Calculated properties

lone Pb ad-atom on Ni(111); RPBE; closest Ni separation at the diffusion saddle point (lowest-barrier hop) 2.60 Å; height above the topmost atom of the clean surface at the saddle point of the lowest-barrier hop 2.23 Å; Bader charge at the transition state of the lowest-barrier hop 0.45 e; absolute Hirshfeld spin moment of the adatom at the saddle point of the easiest hop 0.12 Bohr magnetons